Simulation summary

At the LDA level, Na2H4InO4Cl (space group P4/nmm) shows an electron band mass of 0.45 m_e.
According to r2SCAN, rhombohedral Sc4InAl2N7 (space group R-3m) has a formation energy from the elements of -1.58 eV/atom.